Computed values

Formula; Symmetry; System; Functional; Unit-cell edge length a [Å]; Mean distance between the dopant and its 4 nearest neighbours [Å]; Volume change per atom [%]
Cu₃AsS₄; P4̄3m, No. 215; Na incorporated on the As sublattice (Na_{As}), substituted fraction x = 1/4; r²SCAN; 5.289; 2.630; 1.909